| Formula | Case | Theory | Remark | Molar reaction enthalpy at 298 K [kJ/mol] |
|---|---|---|---|---|
| gas-phase reaction Ir(MeCp)(chd) → Ir(chd) + MeCp | chd: 1,3-cyclohexadiene | optB88-vdW//PBE0-D3(BJ) | not checked against measurements | 469.3 |